1. ordered W₀.₅Mo₀.₅O₃ (P4mm, no. 99), +1% biaxial strain in the (001) plane: PBEsol volume per atom 14 Å³ per atom
2. MnRu2Co (P3m1): PET-OMat-S (machine-learned potential) (remark: without LO-TO splitting) highest optical phonon frequency at Γ 281 cm^-1